Computed values

compound & system & method & mixing enthalpy ΔH$_{mix}$ with respect to Hf$_2$ZrS$_6$ and Hf$_2$ZrSe$_6$ in the same 2D structure [meV/atom] \\
\hline
Zr$_2$Hf$_4$Se$_7$S$_5$ & ultrathin sheet & DFT (PBEsol) & -1.303 \\